{"formula": "Sr₂GdMoO₆", "sg": "P2₁/c, No. 14", "xc": "r2SCAN+U", "electrons per atom (filled shells, O 2p)": 5.0, "band centre from the valence band top (filled shells, O 2p) [eV]": -3.35}
{"formula": "Ti₄Cr₃Mn₅", "sg": "Amm2, No. 38", "xc": "r2SCAN", "electrons per atom (filled shells, Ti 3d)": 2.9, "band centre from the Fermi level (filled shells, Ti 3d) [eV]": -1.45, "electrons per atom (filled shells, Cr 3d)": 5.2, "band centre from the Fermi level (filled shells, Cr 3d) [eV]": -2.10, "electrons per atom (filled shells, Mn 3d)": 5.8, "band centre from the Fermi level (filled shells, Mn 3d) [eV]": -2.37}
{"formula": "PdAuIn2", "sg": "P-3m1", "xc": "r2SCAN", "electrons per atom (filled shells, In 5p)": 1.9, "band centre from the Fermi level (filled shells, In 5p) [eV]": -3.38}
{"formula": "ZnMnF6", "sg": "P-31c", "xc": "r2SCAN+U", "electrons per atom (filled shells, Zn 3d)": 9.9, "band centre from the valence band top (filled shells, Zn 3d) [eV]": -2.47, "electrons per atom (filled shells, Mn 3d)": 4.6, "band centre from the valence band top (filled shells, Mn 3d) [eV]": -3.47, "electrons per atom (filled shells, F 2p)": 5.6, "band centre from the valence band top (filled shells, F 2p) [eV]": -2.17}
{"formula": "LaYMo₂Si₂C", "sg": "Cm, No. 8", "xc": "r2SCAN", "electrons per atom (filled shells, Si 3p)": 2.9, "band centre from the Fermi level (filled shells, Si 3p) [eV]": -2.90, "electrons per atom (filled shells, C 2p)": 3.2, "band centre from the Fermi level (filled shells, C 2p) [eV]": -3.22}
{"formula": "Hf2ZrMo", "sg": "P4/mmm", "xc": "r2SCAN", "electrons per atom (filled shells, Hf 5d)": 3.0, "band centre from the Fermi level (filled shells, Hf 5d) [eV]": -1.59, "electrons per atom (filled shells, Zr 4d)": 3.1, "band centre from the Fermi level (filled shells, Zr 4d) [eV]": -1.22, "electrons per atom (filled shells, Mo 4d)": 5.4, "band centre from the Fermi level (filled shells, Mo 4d) [eV]": -1.62}
{"formula": "Tl₂BiInI₆", "sg": "R3, No. 146", "xc": "r2SCAN+rVV10", "electrons per atom (filled shells, In 5s)": 1.9, "band centre from the valence band top (filled shells, In 5s) [eV]": -3.37, "electrons per atom (filled shells, In 5p)": 1.1, "electrons per atom (filled shells, I 5p)": 5.2, "band centre from the valence band top (filled shells, I 5p) [eV]": -2.60}
{"formula": "LaCeCu2O2Te2", "sg": "P4mm", "xc": "r2SCAN", "electrons per atom (filled shells, La 5d)": 1.3, "band centre from the valence band top (filled shells, La 5d) [eV]": -4.76, "electrons per atom (filled shells, La 4f)": 0.2, "band centre from the valence band top (filled shells, La 4f) [eV]": -3.77, "electrons per atom (filled shells, Ce 5d)": 1.3, "band centre from the valence band top (filled shells, Ce 5d) [eV]": -4.66}
{"formula": "BaSrRhCu", "sg": "R3m", "xc": "r2SCAN+rVV10", "electrons per atom (filled shells, Ba 5p)": 6.0, "band centre from the Fermi level (filled shells, Ba 5p) [eV]": -13.76, "electrons per atom (filled shells, Rh 4d)": 8.9, "band centre from the Fermi level (filled shells, Rh 4d) [eV]": -1.76, "electrons per atom (filled shells, Cu 3d)": 9.8, "band centre from the Fermi level (filled shells, Cu 3d) [eV]": -2.84}
{"formula": "BaCuSn2", "sg": "Cmcm", "xc": "r2SCAN", "electrons per atom (filled shells, Ba 5p)": 6.0, "band centre from the Fermi level (filled shells, Ba 5p) [eV]": -14.32, "electrons per atom (filled shells, Cu 3d)": 9.7, "band centre from the Fermi level (filled shells, Cu 3d) [eV]": -3.57, "electrons per atom (filled shells, Sn 5s)": 1.6, "band centre from the Fermi level (filled shells, Sn 5s) [eV]": -7.42}
{"formula": "Mn₄FeCo₁₀Ga₅", "sg": "R3̄m, No. 166", "xc": "r2SCAN", "electrons per atom (filled shells, Ga 4s)": 1.2, "band centre from the Fermi level (filled shells, Ga 4s) [eV]": -7.54, "electrons per atom (filled shells, Ga 4p)": 2.7, "band centre from the Fermi level (filled shells, Ga 4p) [eV]": -3.76}
{"formula": "Ba5Ga4Te4S7", "sg": "Imm2", "xc": "r2SCAN+rVV10", "electrons per atom (filled shells, Ba 5p)": 6.0, "band centre from the valence band top (filled shells, Ba 5p) [eV]": -12.56, "electrons per atom (filled shells, Ga 4s)": 1.0, "band centre from the valence band top (filled shells, Ga 4s) [eV]": -7.28, "electrons per atom (filled shells, Ga 4p)": 1.9, "electrons per atom (filled shells, Te 5s)": 1.7}
{"formula": "K(O₂)₄", "sg": "P1, No. 1", "xc": "r2SCAN+rVV10", "electrons per atom (filled shells, K 3p)": 6.0, "band centre from the valence band top (filled shells, K 3p) [eV]": -13.82, "electrons per atom (filled shells, O 2p)": 3.9, "band centre from the valence band top (filled shells, O 2p) [eV]": -6.29}
{"formula": "HgC₄N₂H₄Cl₂", "sg": "Imma, No. 74", "xc": "r2SCAN+rVV10", "electrons per atom (filled shells, Hg 5d)": 10, "band centre from the valence band top (filled shells, Hg 5d) [eV]": -5.15, "electrons per atom (filled shells, C 2p)": 2.7, "band centre from the valence band top (filled shells, C 2p) [eV]": -5.39, "electrons per atom (filled shells, N 2p)": 3.0, "band centre from the valence band top (filled shells, N 2p) [eV]": -4.60}
{"formula": "Sr(BrO₃)₂·H₂O", "sg": "C2/c, No. 15", "xc": "r2SCAN", "electrons per atom (filled shells, H 1s)": 0.4, "band centre from the valence band top (filled shells, H 1s) [eV]": -6.28, "electrons per atom (filled shells, Br 4p)": 2.4, "band centre from the valence band top (filled shells, Br 4p) [eV]": -5.81, "electrons per atom (filled shells, O 2p)": 4.8, "band centre from the valence band top (filled shells, O 2p) [eV]": -2.15}
{"formula": "Zr₂AlSi", "sg": "P2₁/m, No. 11", "xc": "r2SCAN", "electrons per atom (filled shells, Zr 4d)": 3.2, "band centre from the Fermi level (filled shells, Zr 4d) [eV]": -1.73, "electrons per atom (filled shells, Al 3p)": 2.3, "band centre from the Fermi level (filled shells, Al 3p) [eV]": -2.62, "electrons per atom (filled shells, Si 3p)": 3.0, "band centre from the Fermi level (filled shells, Si 3p) [eV]": -3.09}
{"formula": "HfZn₂Al₅", "sg": "C2/m, No. 12", "xc": "r2SCAN", "electrons per atom (filled shells, Hf 5d)": 3.6, "band centre from the Fermi level (filled shells, Hf 5d) [eV]": -2.53, "electrons per atom (filled shells, Zn 3d)": 9.9, "band centre from the Fermi level (filled shells, Zn 3d) [eV]": -7.90, "electrons per atom (filled shells, Al 3p)": 2.4, "band centre from the Fermi level (filled shells, Al 3p) [eV]": -3.94}
{"formula": "Sc₂TiAlN", "sg": "P4/mmm, No. 123", "xc": "r2SCAN", "electrons per atom (filled shells, Sc 3d)": 1.8, "band centre from the Fermi level (filled shells, Sc 3d) [eV]": -2.25, "electrons per atom (filled shells, Ti 3d)": 2.7, "band centre from the Fermi level (filled shells, Ti 3d) [eV]": -1.85, "electrons per atom (filled shells, Al 3p)": 2.7, "band centre from the Fermi level (filled shells, Al 3p) [eV]": -2.07}
{"formula": "La12ScCo7", "sg": "R-3", "xc": "r2SCAN", "electrons per atom (filled shells, La 5d)": 2.3, "band centre from the Fermi level (filled shells, La 5d) [eV]": -1.60, "electrons per atom (filled shells, La 4f)": 0.2, "band centre from the Fermi level (filled shells, La 4f) [eV]": -1.38, "electrons per atom (filled shells, Sc 3d)": 1.9, "band centre from the Fermi level (filled shells, Sc 3d) [eV]": -1.98}
{"formula": "CoGeAs", "sg": "P2₁/c, No. 14", "xc": "r2SCAN", "electrons per atom (filled shells, Co 3d)": 7.9, "band centre from the Fermi level (filled shells, Co 3d) [eV]": -1.78, "electrons per atom (filled shells, Ge 4s)": 1.5, "band centre from the Fermi level (filled shells, Ge 4s) [eV]": -8.07, "electrons per atom (filled shells, Ge 4p)": 2.6, "band centre from the Fermi level (filled shells, Ge 4p) [eV]": -3.50}
{"formula": "Sr₆AgAu₂N", "sg": "P2₁/c, No. 14", "xc": "r2SCAN", "electrons per atom (filled shells, Ag 4d)": 9.9, "band centre from the Fermi level (filled shells, Ag 4d) [eV]": -5.13, "electrons per atom (filled shells, Au 5d)": 9.9, "band centre from the Fermi level (filled shells, Au 5d) [eV]": -4.55, "electrons per atom (filled shells, N 2p)": 4.9, "band centre from the Fermi level (filled shells, N 2p) [eV]": -2.05}
{"formula": "YIrSn", "sg": "Pnma, No. 62", "xc": "r2SCAN", "electrons per atom (filled shells, Sn 5p)": 2.8, "band centre from the Fermi level (filled shells, Sn 5p) [eV]": -3.37}
{"formula": "MnTi4N5", "sg": "I4/m", "xc": "r2SCAN", "electrons per atom (filled shells, Mn 3d)": 5.3, "band centre from the Fermi level (filled shells, Mn 3d) [eV]": -3.48, "electrons per atom (filled shells, Ti 3d)": 2.4, "band centre from the Fermi level (filled shells, Ti 3d) [eV]": -4.15, "electrons per atom (filled shells, N 2p)": 4.2, "band centre from the Fermi level (filled shells, N 2p) [eV]": -5.40}
{"formula": "Sr₃YCrO₆", "sg": "R3̄c, No. 167", "xc": "r2SCAN+U", "electrons per atom (filled shells, Y 4d)": 1.3, "band centre from the valence band top (filled shells, Y 4d) [eV]": -2.88, "electrons per atom (filled shells, Cr 3d)": 4.1, "band centre from the valence band top (filled shells, Cr 3d) [eV]": -1.96, "electrons per atom (filled shells, O 2p)": 5.2, "band centre from the valence band top (filled shells, O 2p) [eV]": -2.34}
{"formula": "Y₃Ru₂Ga₄", "sg": "C2/m, No. 12", "xc": "r2SCAN", "electrons per atom (filled shells, Y 4d)": 1.9, "band centre from the Fermi level (filled shells, Y 4d) [eV]": -2.19, "electrons per atom (filled shells, Ru 4d)": 7.5, "band centre from the Fermi level (filled shells, Ru 4d) [eV]": -2.00, "electrons per atom (filled shells, Ga 4s)": 1.1, "band centre from the Fermi level (filled shells, Ga 4s) [eV]": -6.62}
{"formula": "PuBrF", "sg": "P4/nmm, No. 129", "xc": "r2SCAN+U", "electrons per atom (filled shells, F 2p)": 5.5, "band centre from the Fermi level (filled shells, F 2p) [eV]": -7.94}
{"formula": "RbCaUBr₆", "sg": "P3̄1c, No. 163", "xc": "r2SCAN+U", "electrons per atom (filled shells, Rb 4p)": 6.0, "band centre from the valence band top (filled shells, Rb 4p) [eV]": -11.28, "electrons per atom (filled shells, U 6d)": 1.7, "electrons per atom (filled shells, U 5f)": 3.2, "band centre from the valence band top (filled shells, U 5f) [eV]": -0.08, "electrons per atom (filled shells, Br 4p)": 5.5}
{"formula": "Ir₆GaAl₅", "sg": "Cmmm, No. 65", "xc": "r2SCAN", "electrons per atom (filled shells, Ir 5d)": 8.2, "band centre from the Fermi level (filled shells, Ir 5d) [eV]": -4.21, "electrons per atom (filled shells, Ga 4s)": 0.9, "band centre from the Fermi level (filled shells, Ga 4s) [eV]": -9.38, "electrons per atom (filled shells, Ga 4p)": 2.2, "band centre from the Fermi level (filled shells, Ga 4p) [eV]": -5.90}
{"formula": "TiV2Sn", "sg": "P42/mmc", "xc": "r2SCAN", "electrons per atom (filled shells, Sn 5p)": 3.3, "band centre from the Fermi level (filled shells, Sn 5p) [eV]": -3.37}
{"formula": "In₆PoO₁₂", "sg": "R3̄, No. 148", "xc": "r2SCAN", "electrons per atom (filled shells, O 2p)": 4.9, "band centre from the valence band top (filled shells, O 2p) [eV]": -1.84}
{"formula": "ThNBr", "sg": "P4/nmm, No. 129", "xc": "r2SCAN+rVV10", "electrons per atom (filled shells, Br 4p)": 5.3, "band centre from the valence band top (filled shells, Br 4p) [eV]": -2.88}
{"formula": "Lu₄CoB₁₃", "sg": "P4/mnc, No. 128", "xc": "r2SCAN", "electrons per atom (filled shells, Lu 5d)": 2.2, "band centre from the Fermi level (filled shells, Lu 5d) [eV]": -4.35, "electrons per atom (filled shells, Lu 4f)": 14, "band centre from the Fermi level (filled shells, Lu 4f) [eV]": -4.17, "electrons per atom (filled shells, Co 3d)": 7.8, "band centre from the Fermi level (filled shells, Co 3d) [eV]": -2.36}